[SevenNet-0 (machine-learned potential)] BaPtSnSi2 in I4mm, No. 107: bulk modulus = 62 GPa